DFT results

| crystal | system | theory | remark | s-channel spin population in the atom's projector augmented-wave sphere [electrons] | atomic p spin population (PAW sphere) [electrons] | atomic d spin population ρd within the PAW radius [electrons] |
|---|---|---|---|---|---|---|
| amorphous InGaZnO4 (cooled at 270 K/ps) | In atom (neighbours O at 2.04, 2.05, 2.06 and 2.11 Å; nearest metal Zn at 3.11 Å; 4.25 Å from the defect) at an O vacancy (charge +1; the missing O was bonded to 2 In and 1 Ga; nearest metals Ga at 1.3 Å, In at 2.3 Å, In at 3.0 Å, Zn at 3.1 Å and Zn at 3.6 Å) | LAK on r2SCAN geometries | a learned potential made the glass; it may ionize in a larger cell; this form is never the stable one in HSE06 | 0.005 | 0.002 | 0.000 |